{"compound": "the gas-phase reaction Ti(MeCp)Me3 → Ti(MeCp)Me2 + Me", "method": "PBE0-D3(BJ)", "Ti-C bond length to the leaving ligand in the reactant [angstrom]": 2.085, "total WMBO to the leaving ligand": 0.84, "relaxed force constant of the bond that breaks [N/m]": 180, "q_Bader(leaving ligand) in the reactant [e]": -0.49, "electronic dissociation energy with fragments kept at their geometries in the reactant [kJ/mol]": 298}
{"compound": "gas-phase reaction TiCpEt3 → TiCpEt2 + Et", "method": "PBE0-D3(BJ)", "Ti-C bond length to the leaving ligand in the reactant [angstrom]": 2.094, "total WMBO to the leaving ligand": 0.81, "relaxed force constant of the bond that breaks [N/m]": 169, "q_Bader(leaving ligand) in the reactant [e]": -0.48, "electronic dissociation energy with fragments kept at their geometries in the reactant [kJ/mol]": 281}
{"compound": "gas-phase reaction TiCl4(CO) → TiCl4 + CO", "method": "PBE0-D3(BJ)", "Ti-C bond length to the leaving ligand in the reactant [angstrom]": 2.409, "total WMBO to the leaving ligand": 0.27, "relaxed force constant of the bond that breaks [N/m]": 28, "q_Bader(leaving ligand) in the reactant [e]": 0.01, "electronic dissociation energy with fragments kept at their geometries in the reactant [kJ/mol]": 33}
{"compound": "gas-phase reaction Ti(nBu)Cl3 → TiCl3 + nBu", "method": "PBE0-D3(BJ)", "Ti-C bond length to the leaving ligand in the reactant [angstrom]": 2.020, "total WMBO to the leaving ligand": 0.94, "relaxed force constant of the bond that breaks [N/m]": 207, "q_Bader(leaving ligand) in the reactant [e]": -0.29, "electronic dissociation energy with fragments kept at their geometries in the reactant [kJ/mol]": 253}
{"compound": "gas-phase reaction TiCpMe3 → TiCpMe2 + Me", "method": "PBE0-D3(BJ)", "Ti-C bond length to the leaving ligand in the reactant [angstrom]": 2.082, "total WMBO to the leaving ligand": 0.84, "relaxed force constant of the bond that breaks [N/m]": 182, "q_Bader(leaving ligand) in the reactant [e]": -0.49, "electronic dissociation energy with fragments kept at their geometries in the reactant [kJ/mol]": 296}